compound & symmetry & theory & enthalpy of formation [eV per atom] \\
\hline
LiCaAs & Pnma & r2SCAN+rVV10 & -1.24 \\